First-principles data

gas-phase pre-insertion complex of SnCl2 and SiHCl leading to Sn(SiHCl2)Cl, singlet state by PBE0-D3(BJ)//ωB97X-D3(BJ) (remark: not checked against measurements) -> enthalpy at 298 K relative to the separated reactants -126.1 kJ/mol
ordered AlSb0.75As0.25 (#215), interstitial Na atom, atomically ordered alloy by DD-RSH-CAM (remark: a lower state may be missing; this method missed its lab check) -> highest stable charge 1 e, lowest stable charge 0.00 e
MgZnO2 (Pmc21) with Ga on 3.12% of the Zn sites (6.6×10²⁰ cm⁻³), ordered alloy, periodic array of neutral dopants, at the undoped r2SCAN lattice, no spin-orbit coupling by TASK on r²SCAN geometries (remark: not checked against measurements) -> band velocity relative to the undoped band's (corrected for the array's band folding, at the Fermi surface) 1, spectral weight kept by the unfolded band (at the Fermi surface) 98 %, share of the band on Ga (at the Fermi surface) 3.1 %, share of the band on the replaced atom before doping (at the Fermi surface) 1.1 %
the reaction HI* → H* + I* on Ir(111) precovered with 2.9 CH2CHCH2 per nm², 1.03 nm² cell by RPBE//rev-vdW-DF2 (remark: an adsorbed state may be short-lived; no saddle, as the path falls straight to the products) -> energy of the proposed path's top above the adsorbed reactant 0.26 eV
α-cristobalite SiO2(101) with 4.9 single silanols per nm², then modified (added HCl: 2.5 per nm²), recoil ejection of H3O from the surface, kick along the outward normal to the group H3O as a whole, which has no covalent bonds to the surface and whose O lies 0.99 Å below the highest atom, 1.63 nm² cell at 0 K, one trajectory after a recoil of 1.678 eV by r²SCAN molecular dynamics (remark: may be off, as the trajectory didn't conserve energy well) -> gain in potential energy (at 119.89 fs) 0.94 eV, gain in potential energy (at 146.65 fs) 1.04 eV, gain in potential energy (at 179.56 fs) 1.13 eV, gain in potential energy (at 223.36 fs) 1.28 eV
zinc-blende SiGe (F-43m), Zn on Si's site, an ordered alloy, charge -1, spin 1/2, about Cs symmetry, nucleus: Si with 4 Ge at 2.40 Å, 6.02 Å from the atom with the most spin, mean of 2 alike by PBEsol on HSE06 geometries (remark: probably depends on the cell's size) -> net spin on the atom (in its Voronoi cell) 0.011 electrons
β-Si3N4 (P63/m), Al on Si's site next to interstitial H, net spin 1 μB at charge -1 and 0 μB at charge -2 by DD-r²SCAN (remark: one charge is never the lowest (negative U); it has rearranged away from the named sites; the pair isn't bound at some charges; such values missed their lab check) -> relaxation energy (charge -1, from the geometry of charge -2) 2.26 eV, relaxation energy (charge -2, from the geometry of charge -1) 1.73 eV
reaction Ru(acac)2(CO)2* → Ru(acac)2(CO)* + CO* on Al-terminated RuAl(100) precovered with 14.9 Al per nm², 1.61 nm² cell, acac: acetylacetonate by rev-vdW-DF2 (remark: this method missed its lab check on clean surfaces' barriers; the layer is metastable) -> energy of the transition state relative to the gas-phase reactant -0.56 eV